First-principles data

We ran transition-state theory on r2SCAN+rVV10 (no better than guessing on published processes) on the initial uptake of Hf(NO3)4 with no inhibitor on bare Cu(111) versus amorphous TiO2 with 4.1 OH per nm² (precursor at 10 Pa) (remark: this method missed its lab check on sticking probabilities; first steps on ideal surfaces, not a film's selectivity; one patch of a glass that a learned potential made; this approach missed its lab check on selectivity; uptake on Cu(111) may be too high) and found that its log10 of the uptake rate on Cu(111) over that on TiO2 (150 °C) is 0.0, its log10 of the uptake rate on Cu(111) over that on TiO2 (250 °C) is 0.3 and its log10 of the uptake rate on Cu(111) over that on TiO2 (350 °C) is 0.4.